{"compound": "LiPdF5(110) surface", "space_group": "C2/c", "method": "r²SCAN", "surface formation energy [J m-2]": 0.24}
{"compound": "Tc8RhGe(100) surface", "space_group": "Amm2", "method": "r²SCAN", "surface formation energy [J m-2]": 2.29}
{"compound": "Tl2BaTe2(0001) surface", "space_group": "R-3m", "method": "r2SCAN+rVV10", "surface formation energy [J m-2]": 0.23}
{"compound": "NiBeP(100) surface", "space_group": "Pnma", "system": "different cut, spin-unpolarized", "method": "r²SCAN", "remark": "perhaps lowered by a distortion", "surface formation energy [J m-2]": 0.55}
{"compound": "V2Mo3H(116) surface", "space_group": "I-4m2", "method": "PBEsol", "surface formation energy [J m-2]": 3.07}
{"compound": "CsGe2Br5(010) surface", "space_group": "P1", "method": "r2SCAN+rVV10", "surface formation energy [J m-2]": 0.19}
{"compound": "Ba3Sr3Ag4Te14(10-12) surface", "space_group": "P-3", "method": "r2SCAN+rVV10", "surface formation energy [J m-2]": 0.51}
{"compound": "BaSnTeO6(2-1-12) surface", "space_group": "P312", "method": "r²SCAN", "surface formation energy [J m-2]": 0.92}